Relaxed structures from a DFT study of P on N's site at the threading screw (c-type) dislocation in AlN (P63mc)

They can include metastable forms and reference structures, such as a clean host or a free molecule. Learned potentials proposed many of the starting structures, and made any amorphous part.

The defect in the dipole's cell (Al336N335P, charge +1, net moment 1 μB), relaxed in r2SCAN:
672
Lattice="17.0646 -18.8737 2.4891 20.2065 18.8737 -2.4891 0 0 9.9566" pbc="T T T"
N 26.645 11.664 -1.416
N 15.852 14.345 -1.366
N 17.375 11.683 -1.344
N 20.458 11.695 -1.213
N 23.554 11.685 -1.237
N 18.913 14.412 -1.125
N 22.013 14.4 -1.065
Al 14.229 9.896 -1.024
Al 26.674 9.863 -0.866
Al 15.795 7.229 -0.82
Al 17.349 9.892 -0.77
Al 15.802 12.554 -0.848
N 20.467 17.111 -0.828
Al 25.115 7.176 -0.724
Al 20.451 9.891 -0.654
Al 23.562 9.881 -0.685
Al 25.123 12.569 -0.678
Al 18.892 7.196 -0.639
Al 22 7.193 -0.604
Al 18.901 12.591 -0.639
Al 22.012 12.582 -0.583
Al 17.349 15.286 -0.553
Al 17.335 4.509 -0.544
Al 23.55 4.499 -0.479
Al 20.436 4.503 -0.443
Al 20.463 15.28 -0.415
Al 18.882 1.812 -0.21
Al 21.978 1.81 -0.183
Al 25.082 1.809 -0.236
N 31.294 1.874 -0.187
N 4.927 4.515 -0.121
Al 1.826 0.886 0.064
Al 4.914 0.883 0.074
Al 35.998 0.887 0.1
N 7.987 4.625 0.088
Al 14.108 -0.925 0.205
Al 23.526 -0.876 0.169
Al 7.949 0.927 0.241
Al 32.821 0.96 0.191
N 9.338 2.082 0.17
N 32.834 4.506 0.177
Al 26.634 -0.898 0.361
N 9.599 7.22 0.4
Al 15.759 -3.583 0.5
Al 6.464 3.599 0.469
N 11.151 9.903 0.547
N 11.064 -4.516 0.599
Al 25.068 -3.586 0.573
N 11.159 4.517 0.586
N 29.788 -4.49 0.687
Al 11.063 1.497 0.672
N 29.702 4.448 0.705
Al 12.66 -3.538 0.825
Al 7.982 6.356 0.803
N 12.707 7.215 0.761
Al 26.616 -6.303 0.908
Al 31.335 3.487 0.858
Al 9.452 3.778 0.877
N 28.188 7.163 0.898
N 14.256 9.905 0.877
Al 28.136 -3.657 0.975
Al 29.797 -1.302 1.043
N 12.869 1.969 1.038
N 26.636 9.859 1.034
N 7.98 -4.499 1.052
N 31.515 -1.924 1.105
N 14.275 4.561 1.102
N 15.812 7.217 1.08
N 17.36 9.902 1.13
N 15.814 12.595 1.051
Al 11.127 -6.299 1.178
N 9.565 -1.744 1.217
N 26.61 4.471 1.184
Al 11.116 6.312 1.166
N 25.08 7.175 1.173
N 20.449 9.896 1.247
N 23.543 9.888 1.216
N 25.095 12.586 1.224
Al 9.571 -9.011 1.321
Al 29.736 -6.295 1.274
N 4.906 -4.486 1.339
Al 29.783 6.246 1.284
N 18.895 7.186 1.262
N 21.988 7.183 1.297
Al 12.67 9.004 1.318
N 18.907 12.61 1.262
N 22.002 12.599 1.317
N 17.358 15.317 1.344
N 17.335 4.478 1.356
N 23.528 4.473 1.423
Al 9.565 -3.627 1.506
N 6.438 -1.782 1.518
N 28.091 1.73 1.485
N 20.43 4.476 1.459
Al 28.223 8.96 1.474
Al 14.227 11.689 1.464
N 20.459 15.305 1.484
Al 8.018 -6.314 1.55
Al 31.343 -3.684 1.589
N 34.432 -1.732 1.568
N 15.756 1.75 1.591
Al 12.698 3.686 1.56
Al 14.231 6.35 1.578
Al 15.786 9.01 1.62
N 3.362 -1.773 1.651
N 18.863 1.771 1.691
N 21.961 1.771 1.719
N 25.027 1.768 1.664
Al 28.184 3.614 1.674
Al 26.656 6.29 1.67
Al 25.104 8.975 1.73
Al 26.655 11.638 1.666
Al 17.345 11.687 1.737
Al 15.791 14.369 1.715
Al 17.327 6.301 1.821
Al 18.891 8.991 1.802
Al 21.998 8.99 1.842
Al 23.557 11.678 1.84
Al 6.474 -3.616 1.908
Al 15.761 3.609 1.924
Al 20.435 6.296 1.929
Al 23.544 6.295 1.888
Al 20.449 11.688 1.863
N 17.293 -0.929 2.004
N 20.419 -0.921 2.008
N 1.819 0.926 1.964
N 4.916 0.929 1.98
N 35.978 0.937 1.994
Al 25.086 3.613 2.025
Al 18.895 14.387 1.951
Al 22.009 14.377 2.012
Al 3.366 -3.604 2.062
N 14.085 -0.977 2.125
N 23.54 -0.925 2.069
N 7.955 0.938 2.105
N 32.777 1.021 2.116
Al 18.868 3.604 2.094
Al 21.975 3.605 2.124
N 26.665 -0.96 2.242
Al 7.891 -0.891 2.214
Al 32.876 -0.873 2.196
Al 10.675 -0.724 2.198
Al 14.121 0.947 2.195
N 18.885 -14.368 2.311
N 18.865 -3.609 2.273
N 21.981 -3.607 2.303
Al 4.906 -0.913 2.322
Al 35.987 -0.9 2.34
Al 29.303 0.64 2.347
Al 20.461 17.07 2.25
N 15.766 -14.363 2.393
N 20.427 -6.289 2.449
N 15.744 -3.62 2.395
Al 1.817 -0.907 2.352
Al 17.298 0.911 2.351
Al 20.405 0.913 2.399
Al 23.49 0.917 2.419
Al 26.503 0.905 2.363
N 10.977 0.993 2.432
N 6.483 3.624 2.375
N 17.324 -11.682 2.5
N 20.435 -11.671 2.476
N 18.876 -8.984 2.517
N 17.314 -6.299 2.495
N 25.092 -3.614 2.47
N 23.529 -11.634 2.6
N 15.766 -9.003 2.626
N 21.983 -8.968 2.556
N 23.542 -6.29 2.556
N 14.203 -11.68 2.676
N 25.101 -8.978 2.74
N 14.202 -6.347 2.69
N 12.632 -3.689 2.73
Al 15.73 -1.77 2.735
Al 18.855 -1.78 2.682
Al 21.965 -1.781 2.713
Al 3.373 1.786 2.655
Al 34.436 1.8 2.73
N 9.557 3.701 2.735
N 8.028 6.335 2.703
Al 17.337 -15.287 2.847
Al 20.436 -15.29 2.837
N 26.648 -6.305 2.806
Al 25.069 -1.784 2.844
Al 6.447 1.787 2.762
N 31.294 3.664 2.777
N 12.636 -9.006 2.881
Al 20.417 -4.475 2.93
N 28.176 -3.649 2.875
N 29.733 -1.114 2.893
Al 14.234 -15.279 2.998
Al 18.886 -12.591 3.018
N 11.068 -11.701 2.989
Al 17.318 -4.48 2.975
Al 23.514 -4.478 3.031
Al 9.497 1.853 3.035
Al 4.919 4.491 2.954
Al 15.785 -12.589 3.116
Al 21.978 -12.58 3.071
Al 17.336 -9.895 3.137
Al 20.429 -9.882 3.105
Al 18.876 -7.182 3.075
Al 21.969 -7.172 3.109
N 11.08 -6.316 3.078
N 11.157 6.289 3.067
Al 23.515 -9.862 3.224
N 9.53 -9.008 3.22
Al 15.786 -7.208 3.193
N 29.77 -6.284 3.172
Al 14.235 -4.546 3.178
Al 7.982 4.529 3.22
Al 32.905 4.534 3.214
N 29.734 6.275 3.188
N 12.704 8.986 3.219
Al 14.23 -9.895 3.316
Al 25.066 -7.187 3.29
Al 26.588 -4.513 3.307
Al 12.72 -1.967 3.32
Al 28.145 -1.856 3.304
Al 31.391 1.947 3.348
Al 12.675 -12.59 3.358
N 9.424 -3.734 3.376
N 28.19 8.967 3.376
N 14.255 11.686 3.364
Al 26.63 -9.869 3.478
Al 12.675 -7.214 3.475
N 7.957 -6.343 3.451
N 31.334 -3.599 3.47
N 12.666 3.527 3.458
N 28.065 3.7 3.542
N 14.245 6.281 3.473
Al 9.565 7.202 3.472
N 15.803 8.987 3.519
Al 11.12 -9.915 3.62
Al 28.178 -7.185 3.595
N 26.605 6.313 3.572
N 25.079 8.983 3.631
Al 11.117 9.894 3.628
N 17.363 11.687 3.636
N 26.635 11.655 3.568
N 15.822 14.378 3.611
Al 11.098 -4.526 3.664
Al 11.073 4.505 3.684
N 17.342 6.275 3.72
N 18.901 8.982 3.702
N 21.993 8.985 3.743
N 23.548 11.693 3.742
Al 9.565 -7.224 3.837
Al 29.725 -4.512 3.757
N 6.433 -3.583 3.818
N 10.963 -1.376 3.797
N 15.778 3.567 3.814
Al 29.75 4.495 3.765
N 20.437 6.277 3.829
N 23.528 6.279 3.79
N 20.453 11.696 3.765
N 29.625 1.36 3.92
N 25.061 3.583 3.931
Al 12.659 7.199 3.851
N 18.907 14.407 3.854
N 22.011 14.403 3.915
N 3.347 -3.576 3.962
N 18.875 3.577 3.992
N 21.971 3.576 4.024
Al 28.219 7.185 3.968
Al 14.222 9.891 3.956
Al 31.224 -1.817 4.117
N 7.911 -0.871 4.062
N 32.842 -0.841 4.09
N 14.112 0.866 4.11
Al 26.663 9.864 4.116
Al 15.787 12.572 4.121
N 20.471 17.107 4.15
Al 7.969 -4.605 4.168
Al 9.289 -2.064 4.198
N 4.892 -0.878 4.221
N 35.974 -0.871 4.235
N 17.295 0.878 4.243
N 26.532 0.875 4.228
Al 14.189 4.492 4.155
Al 15.77 7.198 4.157
Al 17.336 9.888 4.206
N 1.809 -0.877 4.252
N 20.41 0.883 4.297
N 23.498 0.883 4.316
Al 12.438 1.765 4.264
Al 26.608 4.583 4.293
Al 18.878 7.194 4.338
Al 25.089 7.21 4.258
Al 20.443 9.892 4.325
Al 23.552 9.892 4.295
Al 18.896 12.588 4.34
Al 25.12 12.575 4.301
Al 4.906 -4.51 4.417
Al 27.955 2.025 4.373
Al 17.302 4.499 4.431
Al 21.986 7.198 4.375
Al 22.007 12.586 4.397
Al 17.344 15.28 4.425
Al 20.418 4.503 4.535
Al 23.523 4.511 4.5
N 15.796 -1.825 4.631
N 18.881 -1.809 4.581
N 21.988 -1.807 4.611
Al 34.386 -1.797 4.624
N 3.405 1.815 4.554
Al 15.692 1.805 4.609
N 34.513 1.853 4.613
Al 20.461 15.279 4.564
N 17.329 -15.252 4.746
N 20.44 -15.258 4.737
Al 3.359 -1.81 4.736
Al 6.44 -1.813 4.655
N 25.116 -1.805 4.739
N 6.536 1.813 4.664
N 20.434 -4.493 4.831
Al 18.842 1.812 4.761
Al 21.95 1.817 4.803
Al 25.032 1.833 4.765
N 14.214 -15.232 4.891
N 18.887 -12.571 4.918
N 17.325 -4.506 4.874
N 23.552 -4.49 4.933
N 9.718 1.861 4.893
N 4.955 4.507 4.857
N 15.772 -12.565 5.014
N 21.995 -12.563 4.972
N 17.333 -9.891 5.037
N 20.44 -9.876 5.006
N 18.883 -7.19 4.975
N 21.993 -7.178 5.01
Al 1.851 0.888 5.042
Al 17.342 -17.081 5.147
N 23.546 -9.864 5.124
N 15.786 -7.229 5.091
N 14.261 -4.622 5.074
Al 17.332 -0.881 5.077
Al 20.422 -0.88 5.085
Al 23.519 -0.875 5.139
Al 4.955 0.881 5.064
Al 36.043 0.896 5.058
N 8.068 4.524 5.111
N 32.941 4.633 5.108
N 12.654 -12.54 5.248
N 14.212 -9.88 5.214
N 25.104 -7.187 5.19
N 26.656 -4.503 5.203
N 12.907 -2.083 5.154
N 28.267 -1.784 5.224
Al 14.294 -0.928 5.23
Al 8.145 0.922 5.17
Al 33.042 0.949 5.219
N 31.637 2.101 5.181
Al 26.605 -0.838 5.317
Al 18.891 -14.388 5.389
N 26.665 -9.876 5.377
N 12.646 -7.218 5.377
Al 18.876 -3.576 5.353
Al 21.973 -3.574 5.383
N 9.614 7.211 5.37
Al 15.793 -14.383 5.474
N 11.088 -9.905 5.521
N 28.218 -7.19 5.495
Al 20.427 -6.273 5.529
Al 15.781 -3.598 5.461
Al 6.491 3.583 5.465
N 11.155 9.907 5.527
Al 17.343 -11.691 5.578
Al 20.434 -11.682 5.554
Al 18.885 -8.982 5.595
Al 21.977 -8.97 5.637
Al 17.335 -6.286 5.569
Al 23.527 -6.274 5.635
N 11.085 -4.517 5.564
Al 25.07 -3.57 5.558
N 11.181 4.512 5.578
Al 14.24 -11.676 5.748
Al 23.518 -11.663 5.689
Al 15.796 -9.004 5.706
N 9.535 -7.217 5.738
N 29.77 -4.51 5.652
Al 11.179 -1.505 5.651
Al 29.956 1.518 5.713
N 29.738 4.47 5.658
N 12.704 7.207 5.747
Al 25.078 -8.978 5.82
Al 14.262 -6.356 5.783
Al 9.587 3.532 5.8
Al 8.024 6.302 5.774
Al 26.623 -6.29 5.885
Al 12.792 -3.781 5.86
Al 28.16 -3.612 5.92
Al 31.482 3.8 5.883
N 28.19 7.177 5.871
N 14.254 9.906 5.854
Al 12.676 -9.006 5.958
N 9.373 -1.971 6.011
N 14.262 4.494 6.037
N 26.646 9.881 6.017
N 15.816 12.595 6.021
Al 11.125 -11.696 6.075
Al 11.126 -6.315 6.143
N 7.966 -4.563 6.072
N 31.283 -1.848 6.06
N 15.804 7.201 6.053
N 17.357 9.897 6.105
N 12.676 1.739 6.206
N 28.154 1.847 6.225
N 26.63 4.499 6.2
Al 11.115 6.293 6.157
N 18.895 7.187 6.239
N 25.087 7.186 6.16
N 20.45 9.897 6.226
N 23.546 9.894 6.196
N 18.91 12.608 6.241
N 25.106 12.597 6.201
Al 9.573 -9.008 6.297
Al 29.728 -6.292 6.258
N 4.904 -4.478 6.317
Al 29.677 -1.081 6.314
N 17.336 4.483 6.334
Al 29.781 6.27 6.262
N 21.991 7.185 6.276
Al 12.672 9 6.298
N 22.007 12.601 6.297
N 17.369 15.32 6.33
N 20.435 4.478 6.436
N 23.535 4.473 6.4
Al 14.228 11.692 6.439
Al 9.543 -3.69 6.534
Al 31.292 -3.638 6.508
N 34.417 -1.76 6.523
N 15.806 1.78 6.513
Al 12.677 3.62 6.491
Al 14.225 6.307 6.532
Al 28.229 8.974 6.454
N 20.469 15.305 6.463
Al 8.011 -6.352 6.553
N 3.376 -1.77 6.637
N 6.485 -1.752 6.552
Al 15.781 9 6.593
Al 26.678 11.673 6.645
N 18.881 1.776 6.662
N 21.984 1.776 6.701
N 25.103 1.764 6.66
Al 28.204 3.621 6.678
Al 26.665 6.311 6.67
Al 25.112 8.989 6.712
Al 17.347 11.682 6.713
Al 15.81 14.353 6.694
Al 17.328 6.303 6.799
Al 18.892 8.992 6.779
Al 22.001 8.992 6.821
Al 20.453 11.689 6.842
Al 23.567 11.685 6.818
Al 6.479 -3.61 6.888
N 1.855 0.926 6.941
Al 15.768 3.614 6.901
Al 20.438 6.298 6.907
Al 23.548 6.298 6.867
Al 18.906 14.385 6.931
N 17.371 -17.05 7.042
Al 3.369 -3.601 7.045
N 17.332 -0.927 6.983
N 20.428 -0.919 6.986
N 23.522 -0.921 7.036
N 4.964 0.931 6.958
N 36.052 0.938 6.958
Al 25.096 3.615 7.006
Al 22.021 14.379 6.991
N 14.289 -0.941 7.096
N 33.088 0.947 7.063
N 8.168 0.977 7.09
Al 18.875 3.607 7.068
Al 21.984 3.608 7.106
Al 8.118 -0.948 7.16
N 26.59 -0.91 7.196
Al 32.897 -0.874 7.162
N 30.378 0.509 7.186
Al 11.574 0.709 7.185
Al 14.354 0.887 7.205
Al 20.483 17.072 7.225
N 18.904 -14.367 7.289
N 18.876 -3.608 7.254
N 21.986 -3.605 7.283
Al 1.828 -0.907 7.33
Al 4.941 -0.91 7.305
Al 35.987 -0.899 7.302
Al 17.337 0.914 7.325
N 15.796 -14.353 7.373
N 20.434 -6.292 7.429
N 15.766 -3.622 7.368
N 11.263 -1.007 7.417
Al 20.425 0.915 7.375
Al 23.534 0.919 7.391
Al 26.69 0.972 7.353
N 6.506 3.622 7.36
N 17.339 -11.676 7.478
N 20.449 -11.675 7.455
N 18.885 -8.985 7.496
N 21.994 -8.977 7.536
N 17.324 -6.3 7.471
N 23.548 -6.289 7.534
N 25.095 -3.596 7.455
N 23.556 -11.664 7.585
N 14.233 -11.64 7.648
N 15.778 -8.991 7.606
Al 3.404 1.786 7.63
N 25.108 -8.981 7.718
N 14.218 -6.332 7.684
N 12.688 -3.705 7.72
Al 18.875 -1.779 7.666
Al 21.965 -1.777 7.694
Al 6.521 1.77 7.697
N 9.616 3.686 7.705
N 31.347 3.657 7.723
N 8.043 6.347 7.666
Al 17.357 -15.285 7.827
Al 20.455 -15.291 7.815
N 26.655 -6.298 7.781
N 28.196 -3.617 7.806
Al 15.799 -1.786 7.758
Al 25.036 -1.756 7.818
Al 34.552 1.796 7.754
N 12.642 -8.994 7.86
Al 17.33 -4.485 7.95
Al 20.423 -4.478 7.909
Al 31.583 1.811 7.934
Al 4.932 4.485 7.936
Al 14.265 -15.262 7.967
Al 18.896 -12.59 7.997
N 11.085 -11.685 7.981
N 11.084 -6.291 8.044
Al 23.519 -4.476 8.009
Al 12.747 -1.859 8.025
Al 15.799 -12.577 8.089
Al 21.992 -12.589 8.053
Al 17.343 -9.891 8.117
Al 20.436 -9.885 8.084
Al 18.883 -7.183 8.054
Al 21.977 -7.177 8.087
Al 8.012 4.544 8.149
N 11.163 6.312 8.058
Al 23.529 -9.878 8.202
N 9.535 -8.989 8.199
Al 15.798 -7.201 8.18
N 29.772 -6.257 8.161
Al 14.263 -4.529 8.206
Al 27.965 -1.843 8.21
Al 32.923 4.504 8.243
N 29.735 6.216 8.165
N 12.709 9 8.197
Al 12.725 -12.522 8.349
Al 14.244 -9.871 8.298
Al 25.072 -7.187 8.267
Al 26.601 -4.505 8.269
Al 9.527 1.964 8.293
N 14.265 11.689 8.338
Al 12.678 -7.202 8.449
N 7.997 -6.285 8.448
N 31.354 -3.565 8.42
N 9.575 -3.532 8.432
N 12.82 3.729 8.36
N 14.286 6.337 8.433
N 28.196 8.946 8.355
Al 26.635 -9.877 8.454
Al 9.567 7.208 8.455
N 15.817 9.005 8.494
Al 11.123 -9.897 8.602
Al 28.183 -7.177 8.575
P 29.657 -0.204 8.58
N 28.198 3.424 8.584
Al 11.146 4.522 8.644
N 26.646 6.239 8.565
N 25.096 8.964 8.61
Al 11.119 9.897 8.605
Al 11.168 -4.509 8.662
Al 29.735 -4.471 8.74
N 17.356 6.284 8.701
N 18.91 8.982 8.68
N 22 8.981 8.721
Al 9.582 -7.204 8.828
N 6.463 -3.568 8.779
N 11.284 1.369 8.779
N 15.811 3.58 8.811
Al 29.815 4.419 8.768
N 20.449 6.276 8.807
N 23.541 6.268 8.765
Al 12.677 7.216 8.817
N 3.364 -3.575 8.943
N 25.081 3.557 8.898
N 32.964 -0.828 9.04
N 18.897 3.576 8.968
N 21.989 3.574 9.005
Al 28.235 7.156 8.957
Al 8.049 -4.497 9.126
N 8.127 -0.866 9.075
N 14.337 0.867 9.053
Al 31.533 -1.893 9.243
Al 9.792 -1.77 9.231
N 1.831 -0.877 9.229
N 4.946 -0.876 9.197
N 36.008 -0.865 9.202
N 17.355 0.878 9.224
Al 12.956 2.059 9.183
Al 14.273 4.601 9.155
N 20.435 0.88 9.273
N 23.529 0.871 9.286
N 26.621 0.852 9.265
Al 26.682 4.459 9.256
Al 4.936 -4.498 9.392
N 3.372 1.816 9.528
Al 6.546 -1.806 9.57
N 18.862 -1.807 9.566
N 21.989 -1.806 9.595
Al 34.451 -1.785 9.62
Al 28.248 1.69 9.56
N 6.453 1.828 9.592
N 17.347 -15.252 9.728
N 20.456 -15.257 9.715
Al 3.393 -1.807 9.706
N 15.722 -1.811 9.659
N 25.118 -1.814 9.725
Al 15.803 1.811 9.652
N 34.43 1.824 9.657
N 20.426 -4.492 9.81
N 14.239 -15.243 9.872
N 18.89 -12.568 9.897
N 17.303 -4.498 9.853
N 23.546 -4.495 9.909
N 12.54 -1.864 9.883
N 15.776 -12.56 9.99
N 22 -12.567 9.953
N 17.326 -9.881 10.017
N 20.438 -9.875 9.985
N 18.874 -7.185 9.955
N 21.988 -7.179 9.987
Al 17.38 -17.084 10.129
N 23.545 -9.864 10.099
N 15.762 -7.2 10.077
N 14.183 -4.523 10.096
N 28.217 -1.918 10.105
Al 17.3 -0.879 10.066
Al 20.417 -0.881 10.065
N 12.667 -12.563 10.247
N 14.207 -9.879 10.197
N 25.1 -7.192 10.166
N 26.653 -4.528 10.169
N 12.631 -7.211 10.347
Al 18.864 -3.576 10.331
Al 15.805 -14.376 10.448
Al 18.902 -14.386 10.368
N 26.666 -9.872 10.355
Al 21.97 -3.576 10.361
Al 20.437 -11.682 10.532
N 11.085 -9.915 10.5
N 28.22 -7.185 10.474
Al 20.423 -6.272 10.507
Al 17.343 -11.685 10.556
Al 18.882 -8.979 10.574
Al 21.975 -8.97 10.613
Al 17.324 -6.279 10.553
Al 23.523 -6.277 10.612
Al 14.245 -11.678 10.737
Al 23.525 -11.663 10.658
Al 15.785 -8.989 10.686
N 9.538 -7.214 10.725
Al 25.076 -8.98 10.797
Al 14.221 -6.303 10.756
Al 12.671 -9.002 10.937
Al 11.12 -11.714 11.049
N 17.334 -17.056 12.03
